Calculated properties

r2SCAN+rVV10 gives ordered Hf0.25Zr0.75 (space group No. 221) a formation energy of 0.08 eV per atom.